compound & space group & theory & remark & result \\
\hline
zinc-blende CoO & F-43m & r2SCAN & without scattering by spins & κ$_{lat}$ along the a axis at 300 K from the phonon Boltzmann equation in r2SCAN 45.74 W/m·K; lattice thermal cond. κ$_{latt}$ ∥ b (T = 300 K, r2SCAN, Boltzmann eq.) 45.74 W/m·K; κ$_L$,c(300 K) from DFT (r2SCAN) + phonon BTE 45.74 W/m·K; direction-averaged phonon thermal conductivity of the isotopically pure crystal at 300 K from the Boltzmann transport equation with r2SCAN 45.77 W/m·K; r2SCAN Boltzmann-transport lattice thermal conductivity κ$_l$ along the best-conducting direction at 300 K 45.74 W/m·K \\
ordered ZnTe$_{0.75}$S$_{0.25}$ & R3m & r2SCAN & - & κ$_{lat}$ along the a axis at 300 K from the phonon Boltzmann equation in r2SCAN 6.50 W/m·K; lattice thermal cond. κ$_{latt}$ ∥ b (T = 300 K, r2SCAN, Boltzmann eq.) 6.50 W/m·K; κ$_L$,c(300 K) from DFT (r2SCAN) + phonon BTE 6.51 W/m·K; MFP below which phonons contribute 50% of κ$_{lat}$ at 300 K (r²SCAN, BTE) 114.1 nm; direction-averaged phonon thermal conductivity of the isotopically pure crystal at 300 K from the Boltzmann transport equation with r2SCAN 6.63 W/m·K; four-phonon contribution to the total scattering rate of heat-carrying phonons at 300 K (BTE, r2SCAN) 16.0 % \\